Relaxed structures from a DFT study of Pd at the Σ5 (001) twist grain boundary in bcc Mo

They can include metastable forms and reference structures, such as a clean host or a free molecule. Learned potentials proposed many of the starting structures, and made any amorphous part.

A slab (Mo163Pd), relaxed in r2SCAN with the first 32 atoms held:
164
Lattice="9.9636 0 0 0 9.9636 0 0 0 38.3" pbc="T T F"
Mo 6.091 0.108 15.738
Mo 8.925 0.887 15.743
Mo 5.013 2.987 15.703
Mo 1.109 5.09 15.738
Mo 3.943 5.869 15.743
Mo 0.031 7.969 15.703
Mo 1.841 2.189 15.95
Mo 8.189 3.787 15.952
Mo 6.823 7.171 15.95
Mo 3.207 8.769 15.952
Mo 3.747 1.057 17.239
Mo 6.282 4.921 17.241
Mo 8.729 6.039 17.239
Mo 1.3 9.903 17.241
Mo 6.525 2.136 17.725
Mo 3.495 3.86 17.706
Mo 1.543 7.118 17.725
Mo 8.477 8.842 17.706
Mo 9.441 1.721 18.032
Mo 0.591 4.265 18.031
Mo 4.458 6.703 18.032
Mo 5.572 9.247 18.031
Mo 1.653 2.368 19.405
Mo 8.374 3.621 19.4
Mo 6.635 7.35 19.405
Mo 3.392 8.603 19.4
Mo 7.506 0.505 19.589
Mo 4.61 1.551 19.585
Mo 5.417 4.436 19.588
Mo 2.524 5.487 19.589
Mo 9.592 6.533 19.585
Mo 0.435 9.418 19.588
Mo 2.158 2.037 6.546
Pd 5.047 2.973 6.473
Mo 8.114 3.952 6.55
Mo 0.802 5.088 6.51
Mo 4.051 5.861 6.549
Mo 0.195 7.853 6.523
Mo 2.886 9.002 6.543
Mo 6.023 0.012 6.561
Mo 8.926 1.03 6.555
Mo 6.954 7.027 6.557
Mo 1.021 0.01 7.922
Mo 3.987 0.954 7.921
Mo 7.06 1.959 7.932
Mo 0.049 2.978 7.918
Mo 2.995 4 7.926
Mo 6.023 5.043 7.912
Mo 2.049 6.96 7.941
Mo 5.008 7.975 7.898
Mo 7.996 8.968 7.918
Mo 8.972 5.99 7.963
Mo 5.024 2.983 9.497
Mo 1.02 4.986 9.542
Mo 0.032 7.976 9.549
Mo 6.01 0.004 9.553
Mo 9.01 0.989 9.566
Mo 2.027 1.988 9.557
Mo 8 3.983 9.56
Mo 4.029 5.971 9.55
Mo 7 6.991 9.575
Mo 3.02 8.958 9.564
Mo 4.018 1.006 11.093
Mo 7.005 1.996 11.088
Mo 0.038 2.988 11.094
Mo 3.034 3.978 11.079
Mo 6.013 4.974 11.091
Mo 8.986 5.979 11.114
Mo 2.025 6.969 11.098
Mo 5.013 7.971 11.09
Mo 8.008 8.969 11.096
Mo 1.041 9.963 11.103
Mo 5.014 2.99 12.649
Mo 6.01 0.01 12.679
Mo 9.001 0.988 12.68
Mo 2.017 1.995 12.723
Mo 8.015 3.981 12.725
Mo 1.028 4.992 12.671
Mo 4.023 5.967 12.678
Mo 6.996 6.979 12.724
Mo 0.034 7.97 12.669
Mo 3.032 8.961 12.722
Mo 7.005 2.013 14.225
Mo 0.035 2.989 14.219
Mo 3.026 3.965 14.22
Mo 2.025 6.993 14.228
Mo 5.014 7.971 14.219
Mo 8.005 8.947 14.228
Mo 1.072 0.006 14.257
Mo 3.978 0.989 14.253
Mo 6.05 4.99 14.252
Mo 8.961 5.969 14.259
Mo 2.523 0.504 21.052
Mo 9.501 1.536 21.054
Mo 6.527 2.494 21.066
Mo 3.5 3.496 21.064
Mo 0.528 4.455 21.054
Mo 7.504 5.486 21.051
Mo 4.519 6.518 21.054
Mo 1.544 7.476 21.066
Mo 8.481 8.478 21.064
Mo 5.51 9.437 21.055
Mo 1.528 2.488 22.621
Mo 8.499 3.503 22.622
Mo 6.51 7.47 22.621
Mo 3.518 8.484 22.622
Mo 7.503 0.505 22.658
Mo 4.517 1.502 22.659
Mo 5.509 4.49 22.658
Mo 2.522 5.487 22.658
Mo 9.499 6.483 22.659
Mo 0.527 9.472 22.658
Mo 2.521 0.503 24.197
Mo 9.496 1.506 24.197
Mo 6.511 2.498 24.196
Mo 3.518 3.491 24.203
Mo 0.531 4.49 24.196
Mo 7.503 5.484 24.197
Mo 4.515 6.488 24.197
Mo 1.53 7.48 24.196
Mo 8.5 8.473 24.203
Mo 5.513 9.472 24.197
Mo 7.502 0.508 25.804
Mo 4.522 1.503 25.803
Mo 1.528 2.497 25.782
Mo 8.497 3.492 25.796
Mo 5.511 4.489 25.803
Mo 2.52 5.49 25.804
Mo 9.504 6.485 25.803
Mo 6.51 7.479 25.782
Mo 3.515 8.474 25.796
Mo 0.53 9.47 25.803
Mo 2.522 0.495 27.345
Mo 9.487 1.502 27.342
Mo 6.509 2.498 27.317
Mo 3.529 3.493 27.345
Mo 0.53 4.501 27.341
Mo 7.503 5.477 27.344
Mo 4.505 6.484 27.342
Mo 1.527 7.479 27.317
Mo 8.511 8.475 27.345
Mo 5.512 9.483 27.341
Mo 1.526 2.497 28.899
Mo 6.508 7.478 28.899
Mo 7.484 0.514 28.982
Mo 4.525 1.522 28.984
Mo 8.493 3.475 28.983
Mo 5.531 4.481 28.982
Mo 2.502 5.496 28.982
Mo 9.507 6.504 28.984
Mo 3.511 8.457 28.983
Mo 0.55 9.463 28.982
Mo 6.51 2.5 30.324
Mo 1.528 7.481 30.324
Mo 2.536 0.635 30.422
Mo 9.626 1.488 30.421
Mo 3.388 3.509 30.424
Mo 0.515 4.362 30.42
Mo 7.517 5.617 30.422
Mo 4.644 6.47 30.421
Mo 8.37 8.491 30.424
Mo 5.497 9.344 30.42
Mo 1.526 2.5 31.806
Mo 6.508 7.482 31.806

A slab (Mo163Pd), relaxed in r2SCAN with the first 32 atoms held:
164
Lattice="9.9636 0 0 0 9.9636 0 0 0 38.3" pbc="T T F"
Mo 6.091 0.108 15.738
Mo 8.925 0.887 15.743
Mo 5.013 2.987 15.703
Mo 1.109 5.09 15.738
Mo 3.943 5.869 15.743
Mo 0.031 7.969 15.703
Mo 1.841 2.189 15.95
Mo 8.189 3.787 15.952
Mo 6.823 7.171 15.95
Mo 3.207 8.769 15.952
Mo 3.747 1.057 17.239
Mo 6.282 4.921 17.241
Mo 8.729 6.039 17.239
Mo 1.3 9.903 17.241
Mo 6.525 2.136 17.725
Mo 3.495 3.86 17.706
Mo 1.543 7.118 17.725
Mo 8.477 8.842 17.706
Mo 9.441 1.721 18.032
Mo 0.591 4.265 18.031
Mo 4.458 6.703 18.032
Mo 5.572 9.247 18.031
Mo 1.653 2.368 19.405
Mo 8.374 3.621 19.4
Mo 6.635 7.35 19.405
Mo 3.392 8.603 19.4
Mo 7.506 0.505 19.589
Mo 4.61 1.551 19.585
Mo 5.417 4.436 19.588
Mo 2.524 5.487 19.589
Mo 9.592 6.533 19.585
Mo 0.435 9.418 19.588
Mo 5.889 0.039 6.543
Pd 8.97 1.01 6.471
Mo 1.888 1.945 6.547
Mo 1.17 4.93 6.54
Mo 3.856 6.101 6.521
Mo 3.253 8.867 6.514
Mo 5.102 2.945 6.553
Mo 7.99 3.978 6.565
Mo 7.051 6.919 6.559
Mo 0.01 8.088 6.55
Mo 4.005 1.006 7.926
Mo 6.958 2.025 7.934
Mo 0.066 3.028 7.92
Mo 3.034 3.976 7.92
Mo 6.021 4.982 7.922
Mo 9.009 5.97 7.901
Mo 2.002 6.988 7.94
Mo 7.996 8.903 7.908
Mo 1.057 9.949 7.93
Mo 5.046 7.955 7.96
Mo 6.016 0.003 9.548
Mo 8.994 0.996 9.503
Mo 0.025 7.971 9.547
Mo 2.025 1.998 9.558
Mo 5.009 2.993 9.562
Mo 8.005 3.982 9.565
Mo 1.032 4.992 9.554
Mo 4.022 5.969 9.551
Mo 7.016 6.958 9.576
Mo 3.032 8.963 9.553
Mo 1.025 0.002 11.09
Mo 4.011 0.996 11.105
Mo 7.008 1.992 11.089
Mo 0.03 2.979 11.083
Mo 3.019 3.981 11.093
Mo 6.016 4.975 11.108
Mo 9 5.977 11.101
Mo 2.025 6.984 11.099
Mo 5.028 7.968 11.105
Mo 8.009 8.969 11.08
Mo 6.009 0.009 12.678
Mo 9.004 0.985 12.658
Mo 2.016 1.997 12.724
Mo 5.017 2.986 12.67
Mo 8.015 3.979 12.727
Mo 1.031 4.99 12.677
Mo 4.02 5.968 12.678
Mo 7 6.978 12.726
Mo 0.034 7.969 12.669
Mo 3.033 8.961 12.717
Mo 7.006 2.011 14.225
Mo 0.034 2.987 14.217
Mo 3.025 3.964 14.227
Mo 2.025 6.994 14.228
Mo 5.015 7.969 14.224
Mo 8.008 8.947 14.221
Mo 1.069 0.006 14.251
Mo 3.978 0.985 14.256
Mo 6.054 4.988 14.259
Mo 8.962 5.969 14.256
Mo 2.522 0.504 21.051
Mo 9.501 1.537 21.055
Mo 6.526 2.494 21.066
Mo 3.499 3.496 21.064
Mo 0.528 4.455 21.055
Mo 7.504 5.486 21.052
Mo 4.519 6.518 21.055
Mo 1.544 7.476 21.066
Mo 8.481 8.478 21.064
Mo 5.51 9.436 21.055
Mo 1.528 2.488 22.621
Mo 8.499 3.503 22.622
Mo 6.51 7.47 22.621
Mo 3.517 8.485 22.622
Mo 7.503 0.505 22.658
Mo 4.517 1.502 22.659
Mo 5.509 4.49 22.658
Mo 2.521 5.487 22.658
Mo 9.499 6.484 22.659
Mo 0.527 9.472 22.658
Mo 2.521 0.503 24.197
Mo 9.496 1.507 24.197
Mo 6.511 2.498 24.196
Mo 3.518 3.491 24.203
Mo 0.531 4.49 24.196
Mo 7.503 5.485 24.197
Mo 4.514 6.488 24.197
Mo 1.529 7.48 24.196
Mo 8.499 8.473 24.203
Mo 5.513 9.472 24.196
Mo 7.502 0.508 25.804
Mo 4.522 1.503 25.803
Mo 1.528 2.497 25.782
Mo 8.497 3.493 25.796
Mo 5.511 4.489 25.803
Mo 2.52 5.49 25.804
Mo 9.504 6.485 25.803
Mo 6.51 7.479 25.782
Mo 3.515 8.474 25.796
Mo 0.53 9.471 25.803
Mo 2.521 0.496 27.345
Mo 9.487 1.503 27.342
Mo 6.509 2.498 27.318
Mo 3.529 3.494 27.345
Mo 0.53 4.502 27.341
Mo 7.503 5.477 27.345
Mo 4.505 6.484 27.342
Mo 1.527 7.48 27.318
Mo 8.511 8.475 27.345
Mo 5.512 9.483 27.341
Mo 1.526 2.497 28.9
Mo 6.508 7.479 28.9
Mo 7.484 0.515 28.982
Mo 4.525 1.523 28.984
Mo 8.492 3.476 28.983
Mo 5.532 4.482 28.983
Mo 2.502 5.497 28.982
Mo 9.507 6.504 28.984
Mo 3.511 8.458 28.983
Mo 0.55 9.464 28.983
Mo 6.509 2.5 30.324
Mo 1.528 7.481 30.324
Mo 2.536 0.636 30.422
Mo 9.625 1.488 30.421
Mo 3.388 3.509 30.424
Mo 0.516 4.363 30.42
Mo 7.517 5.619 30.422
Mo 4.644 6.47 30.421
Mo 8.369 8.491 30.424
Mo 5.497 9.345 30.42
Mo 1.525 2.5 31.806
Mo 6.506 7.482 31.806
